Calculated properties

Y2Mg7S10 [Cm]
functional: HSE06
formation energy per atom: -1.76 eV atom⁻¹

Cr2RuO6 [Cmmm]
functional: PBE
largest site-resolved magnetic moment: 1.75 Bohr magnetons
saturation magnetic polarisation Js: 0.32 T
abs((N_↑ − N_↓)/(N_↑ + N_↓)) at EF: 52 %

MgTi2B2O2 [R-3m]
functional: PBE
formation energy per atom: -1.91 eV atom⁻¹

chalcopyrite cadmium germanium diphosphide [I-42d]
functional: HSE06
theoretical Eg^dir: 1.68 eV
experiment: band gap 1.8 eV (chalcopyrite, 298 K)

YReOs2B2 [Cmmm]
functional: BEEF-vdW
magnetic moment: 0.00 μ_B/atom

CaMnCl4 [Fdd2]
functional: r2SCAN+U
formation energy per atom: -2.16 eV atom⁻¹

Sr3Fe2O5Cl2 [I4/mmm]
functional: r2SCAN+U+rVV10
formation energy per atom: -2.58 eV atom⁻¹

ThCo4Sn [F-43m]
functional: r²SCAN
formation energy per atom: -0.01 eV atom⁻¹

Ag2Mo3O10 [Fmm2]
functional: r²SCAN
theoretical bandgap energy: 1.55 eV

Ce3Y4O12 [P-1]
functional: r²SCAN
D_calc: 5.86 g cm⁻³
E_hull (compound itself excluded from the hull): 22 meV per atom
E_coh per atom: 7.07 eV atom⁻¹

Co(SO4)F [C2/c]
functional: r2SCAN+U
spin polarisation of the current along its most favourable direction: 0.0 %
maximal altermagnetic spin-splitting energy: 0.00 eV
mean altermagnetic band splitting: 0.000 eV
energy gain of the most stable altermagnetic configuration over the lowest non-altermagnetic one: -9.3 meV per magnetic atom

RbSH (rubidium bisulfide) [P21/m]
functional: the RPA on formation and cohesion (on PBEsol's orbitals)
E_f (RPA): -0.92 eV atom⁻¹
atomisation energy per atom within the random phase approximation (RPA): 2.85 eV atom⁻¹
experiment: RbSH (R-3m): formation enthalpy -268.2 kJ/mol (298 K)

α-Sr3(PO4)2 [R-3m]
functional: PBE
magnetic moment: 0.00 μ_B/atom

Ba3SrCuO5 [Cmcm], compare: mixture
functional: RPBE
volume calculated with the RPBE functional: 19.80 Å3/atom
E_form (GGA-RPBE): -2.040 eV atom⁻¹

V2Pt [Fm-3m]
functional: PBE
mean atomic volume: 17.6 Å3/atom

Sr2FeTiO6 [Fm-3m]
functional: r2SCAN+U
theoretical bandgap energy: 0.00 eV